First-principles data

| Formula | Space group | Functional | Result |
|---|---|---|---|
| Mn4Nb3Ta | No. 123 | DFT-r2SCAN | Im ε_inter at ħω = 0.5 eV 4.4; Im ε_inter at ħω = 0.75 eV 2.7; Im ε_inter at ħω = 1 eV 13; Im ε_inter at ħω = 1.25 eV 24; Im ε_inter at ħω = 1.5 eV 34; Im ε_inter at ħω = 2 eV 45 |
| FeTa4As | No. 124 | DFT-r2SCAN | ω_p 2.09 eV; root mean square (RMS) electron velocity on the Fermi surface 2.12 ×10⁵ m/s; ρ_0 × λ 27.6 ×10⁻¹⁶ Ω m²; minimum unscreened plasma frequency 1.80 eV; largest intraband plasma frequency 2.57 eV; ρλ product along the best axis 19.9 ×10⁻¹⁶ Ω m² |
| NiMnTa4 | No. 97 | DFT-r2SCAN | computed energy gap including spin-orbit interaction 0.00 eV |
| Am3NbO6 | P21/c | DFT-r2SCAN | electron density-of-states effective mass 17 m₀; effective DOS N_c (T = 300 K) 1.8e+21 cm^-3; ΔE to next CB (same spin) 0.00 eV; effective hole mass 14 m₀; m*_DOS,h 17 m₀; 300 K effective density of valence-band states N_V 1.8e+21 cm^-3 |
| Co2YB2 | No. 2 | DFT-r2SCAN | Fermi-level density of states 0.40 per eV per atom |
| WTmO4Br | No. 2 | DFT-r2SCAN | average electron effective mass 1.80 m₀ |
| La6N5 | C2/m | DFT-r2SCAN | K_0 92 GPa |
| AuRh2Y3 | No. 123 | DFT-r2SCAN | K_0 107 GPa |
| PtRu3V2 | No. 141 | DFT-r2SCAN | V 3d orbital occupancy per atom 3.8; band center ε_3d − E_F of occupied V states -2.06 eV; Ru 4d orbital occupancy per atom 7.3; band center ε_4d − E_F of occupied Ru states -2.82 eV; Pt 5d orbital occupancy per atom 8.8; band center ε_5d − E_F of occupied Pt states -4.50 eV |
| AlMn5Ta4 | No. 123 | DFT-r2SCAN | shortest Ta–Mn bond length 2.63 angstrom; shortest Mn–Al bond length 2.65 angstrom |
| Cs3TiTe3 | C2/m | r²SCAN+rVV10 | Te 5p orbital occupancy per atom 5.0; occupied Te 5p band center relative to the valence band maximum -2.30 eV |
| Mn2TeSe3 | No. 6 | r²SCAN+rVV10 | Se 4p orbital occupancy per atom 4.6; band center ε_4p − E_F of occupied Se states -3.22 eV |